PBE predicts that Cd4SSeTe2 [P3m1] (-0.75% biaxial strain in the (0001) plane) (remark: doubtful: the gap is so narrow that the bands may be crossed or inverted) has a calculated direct band gap of 0.114 eV.